Calculations on S1 Se1 Zn2 (P3m1) (under biaxial strain of -0.5% in the (0001) plane) with PBE+U yield a harmonic mean of the directional hole effective masses of 0.361 m₀, an elastic strain energy of 0.454 meV atom⁻¹ and a direction-averaged in-plane stress σip (positive for tension) of -0.662 GPa.

With r2SCAN, we obtain for a sheet of Pb2 S1 Se1 (isotropic in-plane strain of +2%) (remark: doubtful) a harmonic mean of the directional hole effective masses of 0.243 m₀.

Calculations on Cd5 S1 Se5 Zn1 (Cm) (ε_[010] = -1.2%, uniaxial) with PBE yield a harmonic mean of the directional hole effective masses of 0.177 m₀, an elastic strain energy of 0.696 meV atom⁻¹ and an applied uniaxial stress (σ > 0 for tension) of -0.569 GPa.

With SCAN, we obtain for O6 Si2 Sn1 (C222) (remark: doubtful) a harmonic mean of the directional hole effective masses of 1.970 m₀.

With optB88-vdW, we obtain for Ge1 Si13 (R3m) (+2% (0001) biaxial strain, out-of-plane dimension fixed) a harmonic mean of the directional hole effective masses of 0.213 m₀.

With PBEsol, we obtain for Sr2MgGe2O7 (P-421m) (remark: doubtful) a harmonic mean of the directional hole effective masses of 5.644 m₀.

Calculations on Hf1 O6 Sr2 Ti1 (Fm-3m) with mBJ yield a harmonic mean of the directional hole effective masses of 1.378 m₀.

With mBJ, we obtain for TiSiO4 (titanium orthosilicate) (Cmmm) a harmonic mean of the directional hole effective masses of 2.024 m₀.

Calculations on Cs1 K1 Mg1 Se2 (P-4m2) (under 3 GPa pressure) with GLLB-SC (remark: doubtful) yield a harmonic mean of the directional hole effective masses of 1.426 m₀.

Calculations on S1 Se1 Sn1 (C2/m) with PBE+D3(BJ) yield a harmonic mean of the directional hole effective masses of 0.749 m₀.

Calculations on O6 Sn1 Sr2 Ti1 (Pmm2) (in the Ba2TiSnO6 lattice) with PBE (remark: doubtful) yield a harmonic mean of the directional hole effective masses of 1.271 m₀.

Calculations on cubic potassium fluorosilicate (Fm-3m) with PBEsol (remark: doubtful) yield a harmonic mean of the directional hole effective masses of 5.511 m₀.

With PBEsol, we obtain for pyrargyrite (silver thioantimonite) (under 0.5 GPa pressure) a harmonic mean of the directional hole effective masses of 0.497 m₀.

With LDA, we obtain for Li1 Na1 S2 (P63/mmc) (under biaxial strain of +1.5% in the (0001) plane) a harmonic mean of the directional hole effective masses of 0.678 m₀, an elastic strain energy of 1.957 meV atom⁻¹ and a direction-averaged in-plane stress σip (positive for tension) of 1.202 GPa.

With PBEsol, we obtain for Ga1 Mg1 O4 Sc1 (R3m) a harmonic mean of the directional hole effective masses of 1.440 m₀.

With rSCAN, we obtain for Ba2 O6 Sn1 Zr1 (P4/mmm) (under biaxial strain of -0.5% in the (001) plane) a harmonic mean of the directional hole effective masses of 1.287 m₀.

Calculations on SiO2 (I4/mmm) (at 6 GPa) with r2SCAN (remark: doubtful) yield a harmonic mean of the directional hole effective masses of 1.877 m₀.

Calculations on W2Se3Te (P3m1) with PBE+D3(BJ) yield a harmonic mean of the directional hole effective masses of 0.955 m₀.

Calculations on Ga1 O3 Sc1 (C2/m) with PBEsol (remark: doubtful) yield a harmonic mean of the directional hole effective masses of 1.329 m₀.

Calculations on Si2CO6 (C2) with PBE+D3 yield a harmonic mean of the directional hole effective masses of 2.712 m₀.

Calculations on Al2Se3 (P-3m1) with PBE+D3(BJ) (remark: doubtful) yield a harmonic mean of the directional hole effective masses of 0.383 m₀.

With PBE, we obtain for Al1 Cu2 Ga1 O4 (P-3m1) (-2.4% (10-10) biaxial strain, out-of-plane dimension fixed) (remark: doubtful) a harmonic mean of the directional hole effective masses of 3.342 m₀.

With PBE, we obtain for BaGeO3 (barium germanate) (R32) (remark: doubtful) a harmonic mean of the directional hole effective masses of 2.128 m₀.

With optB86b-vdW, we obtain for Ga3 In1 Se4 (P3m1) a harmonic mean of the directional hole effective masses of 0.156 m₀.